DFT results

According to SevenNet-l3i5 (machine-learned potential), HfTaNbC<sub>3</sub> [#107] has a lowest ω<sub>opt</sub>(Γ) (< 0 if imaginary) of 108.4 cm⁻¹.
At the MACE-MPA-0 (machine-learned potential) level, CsKNb<sub>2</sub>O<sub>6</sub> [#160] shows a lowest ω<sub>opt</sub>(Γ) (< 0 if imaginary) of 129.7 cm⁻¹.
At the PET-OMat-S (machine-learned potential) level, ZrRhPdCu [#47] (on the lattice of ZrRhPdAu) shows a lowest ω<sub>opt</sub>(Γ) (< 0 if imaginary) of 111.6 cm⁻¹.
At the GFN1-xTB (tight binding) level, TiPd<sub>7</sub> [#225] shows a lowest ω<sub>opt</sub>(Γ) (< 0 if imaginary) of 40.96 cm⁻¹.